Within r2SCAN, Mn at the Cu Σ3 (112)[1-10] symmetric tilt GB (fcc) (solute at the Cu site with the most free volume, 1 atom per 0.63 nm²) (remark: this method missed its lab check) is found to have a solute segregation energy, referenced to a substitutional site in bulk Cu (negative values favour segregation) of -0.15 eV.